Compound; Case; Functional; Remark; Fermi contact hyperfine parameter a of ¹¹⁵In [MHz]; ¹¹⁵In dipolar hyperfine coupling T (A∥ = A_iso + 2T) [MHz]
bixbyite In2O3; indium vacancy, charge +1, spin 1, on the In site with 6 O at a mean 2.19 Å, about C1 symmetry, nucleus: In with 6 O at 2.11 to 2.23 Å, 2.18 Å from the atom with the most spin; HSE06; "a lower, rearranged state exists; the state is in doubt; the isotropic part lacks core polarization"; -42.3; -0.97